DFT results

orthorhombic CaNiPt₂Al₂ in Cmmm / r2SCAN / average distance from Pt to its 8 nearest neighbors: 2.642 Å